Calculated properties

According to transition-state theory with Eckart tunneling on PBE0-D3(BJ)//ωB97X-D3(BJ), the gas-phase insertion Pt(CH3)2(cod) + SiF2 → Pt(SiF2CH3)(CH3)(cod) (cod: 1,5-cyclooctadiene) (remark: the same calculation in ωB97M-V missed its lab check on rates; overstated, as the saddle lies below the reactants; may be far slower at low pressure) has a base-10 logarithm of the limiting high-pressure rate constant k∞ in cm³ molecule⁻¹ s⁻¹ at 100 °C of -9.7, a base-10 logarithm of the limiting high-pressure rate constant k∞ in cm³ molecule⁻¹ s⁻¹ at 200 °C of -10.5, a base-10 logarithm of the limiting high-pressure rate constant k∞ in cm³ molecule⁻¹ s⁻¹ at 300 °C of -11.3 and a base-10 logarithm of the limiting high-pressure rate constant k∞ in cm³ molecule⁻¹ s⁻¹ at 400 °C of -11.9.
According to LAK on r²SCAN geometries, an In atom (neighbours O at 2.10, 2.12, 2.22, 2.23, 2.31 and 2.46 Å; nearest metal Zn at 3.14 Å; 4.61 Å from the defect) at interstitial H (charge 0; as H on metal; nearest metals Zn at 1.9 Å, Zn at 2.8 Å, Zn at 3.0 Å, In at 3.0 Å and In at 3.1 Å) in amorphous In-Zn-O with In:Zn = 5:1 (remark: a learned potential made the glass; the isotropic part lacks core polarization; this form is never the stable one in HSE06) has an isotropic hyperfine constant A_iso of ¹¹⁵In of 43.8 MHz, a principal ¹¹⁵In hyperfine coupling constant of least magnitude of 38.9 MHz, a principal ¹¹⁵In hyperfine coupling constant of intermediate magnitude of 39.3 MHz and a principal ¹¹⁵In hyperfine coupling constant of greatest magnitude of 53.1 MHz.
At the r²SCAN+rVV10 level, the Cu monomer on W(110) with a quarter of the first-layer atoms replaced by Ge (remark: the added element's arrangement is assumed) shows an energy change on exchange with a surface atom of -0.373 eV.
According to optB88-vdW//rev-vdW-DF2, the reaction Ru(PhEt)* → Ru(cyclo[C(CHCH3)CHCHCHCHCH])* + H* on Ru(0001) (PhEt: ethylbenzene) (remark: the same calculation in rev-vdW-DF2 missed its lab check) has a transition-state energy relative to the adsorbed reactant of 0.90 eV.
At the r²SCAN+rVV10 level, SiCl2 adsorbed on β-Si3N4(0001) with 6.0 NH2 and 6.0 NH per nm² (coverage 0.67 per nm², intact) (remark: not checked against measurements; at best metastable, as a reacted form is lower in r2SCAN+rVV10) shows an Ead (negative values indicate attraction to the surface) of -1.67 eV.
At the ωB97X-D3(BJ) level, the product complex of the gas-phase ligand exchange Al(C2H5)3 + Al(CH3)3 → Al(C2H5)2(CH3) + Al(C2H5)(CH3)2 (singlet) shows a S − S(separated reactants) at 298 K and 1 bar of -199.0 J/(mol K), an Al···Al separation in the additional bonding interaction between the two reactants of 2.55 Å, a Mayer bond order for the extra Al-Al bond linking the two reactants of 0.24, an internuclear distance R(Al–C) of the additional bond between the two reactant fragments of 2.12 Å, a Mayer bond order (MBO) of the additional Al–C bond linking the reactants of 0.62 and a Hirshfeld charge of the first reactant fragment of -0.14 e.
At the r²SCAN + Boltzmann transport with a constant mean free path level, Li2MgIn [Fm-3m, #225] (at the r2SCAN equilibrium geometry) (remark: this method missed its lab check) shows an apparent carrier concentration from the magnitude of the mean Hall coefficient at 295 K of 5.27 ×10²² cm⁻³ and a carrier Hall mobility normalised to a mean free path of 1 nm at 295 K of 1.02 cm² V⁻¹ s⁻¹.
According to PBEsol on r²SCAN geometries, Ru(i) in NbC [Fm-3m, #225] (remark: not checked against measurements; the ideal crystal is unstable in this method) has a dissolution energy of Ru, referenced to bulk Ru of 7.98 eV.